ordered Sn$_{0.1}$Si$_{0.4}$Ge$_{0.5}$ [I-4, No. 82]
functional: DFT (LDA)
formation energy: 0.0 eV/atom